Computed values

compound, symmetry, functional, result
NdCo2B2, P21/c, r²SCAN, nearest-neighbour spacing d(B–B) 1.79 Å; first-neighbor distance r(Co–B) 1.96 Å; first-neighbor distance r(Nd–Co) 2.81 Å
Ni3(P2O7)2, P-1, r2SCAN+U+rVV10, first-neighbor distance r(P–O) 1.50 Å; first-neighbor distance r(Ni–O) 1.92 Å
CoPd4Pt4, I4/mmm, r²SCAN, nearest-neighbour spacing d(Pt–Pt) 2.69 Å; first-neighbor distance r(Co–Pd) 2.72 Å
ReS2O9Cl, P-1, r2SCAN+rVV10, first-neighbor distance r(S–O) 1.41 Å; first-neighbor distance r(Re–O) 1.67 Å; first-neighbor distance r(Re–Cl) 2.22 Å
C14H11ClN2OS, P-1, r2SCAN+rVV10, first-neighbor distance r(C–Cl) 1.73 Å
CrRh5Al4, P4/mmm, r²SCAN, first-neighbor distance r(Rh–Al) 2.53 Å; first-neighbor distance r(Cr–Rh) 2.69 Å
BaPdZn11, C2/m, r²SCAN, first-neighbor distance r(Pd–Zn) 2.53 Å; nearest-neighbour spacing d(Zn–Zn) 2.53 Å; first-neighbor distance r(Ba–Zn) 3.32 Å
KTl2CeOF5, I4mm, r²SCAN, first-neighbor distance r(Ce–O) 1.92 Å; first-neighbor distance r(Ce–F) 2.26 Å; first-neighbor distance r(K–F) 2.51 Å; first-neighbor distance r(Tl–F) 2.84 Å
rubidium hexafluorostannate(IV), P-3m1, r²SCAN, first-neighbor distance r(Sn–F) 1.98 Å; first-neighbor distance r(Rb–F) 2.92 Å
K2CaPbBr6, P21/c, r2SCAN+rVV10, first-neighbor distance r(Ca–Br) 2.87 Å; first-neighbor distance r(Pb–Br) 3.00 Å; first-neighbor distance r(K–Br) 3.24 Å
Mg3MnTa2N6, C2/m, r²SCAN, first-neighbor distance r(Ta–N) 1.97 Å; first-neighbor distance r(Mg–N) 2.17 Å; first-neighbor distance r(Mn–N) 2.21 Å
Y8InSn5, I-4, r²SCAN, first-neighbor distance r(Y–Sn) 3.09 Å; first-neighbor distance r(Y–In) 3.10 Å